1. Mg2SSe (I-42d), -2% biaxial strain in the (001) plane: HSE06 hybrid DFT calculated lowest direct bandgap 4.072 eV
2. roquesite (copper indium sulfide), at 4.5 GPa: PBEsol0 calculated lowest direct bandgap 1.922 eV; vs experimental value: CuInS2 (chalcopyrite, I-42d) at ambient pressure: band gap = 1.5 eV
3. Si7Ge9 (P3m1), +2.4% uniaxial strain along [0001], other dimensions held: HSE06 hybrid DFT calculated lowest direct bandgap 1.032 eV, energy relative to the unstrained structure 7.431 meV per atom, tension-positive uniaxial stress 4.494 GPa
4. Zn3S2Se (P31m): r2SCAN0 calculated lowest direct bandgap 4.022 eV
5. CaMgAsCl (R-3m), at 1.5 GPa: HSE06+D3 calculated lowest direct bandgap 3.404 eV
6. copper(I) tetracyanoborate (P-43m), -4.5% uniaxial strain along [001]: evGW0@PBEsol calculated lowest direct bandgap 5.856 eV
7. Al5P3As2 (R3m), +1.2% biaxial strain in the (0001) plane: HSE06 hybrid DFT calculated lowest direct bandgap 3.020 eV
8. cesium sodium bismuth fluoride CsNa2BiF6 (R3): HISS+SOC calculated lowest direct bandgap 6.511 eV
9. InGaS2Se (Cm), +2.25% biaxial strain in the (001) plane, other dimensions held: HSE06 hybrid DFT calculated lowest direct bandgap 1.458 eV, energy relative to the unstrained structure 5.748 meV per atom, mean biaxial stress (tension positive) 1.517 GPa
10. SiGe9 (I-4m2), -1.6% uniaxial strain along [110]: DFT (PBEsol) (remark: doubtful: the gap is so narrow that the bands may be crossed or inverted) calculated lowest direct bandgap 0.193 eV
11. NaTlSSe (I212121): GW (G₀W₀@HSE06) calculated lowest direct bandgap 2.279 eV
12. cesium calcium phosphide CsCaP (P4/nmm), +0.5% biaxial strain in the (001) plane: r2SCAN meta-GGA calculated lowest direct bandgap 2.122 eV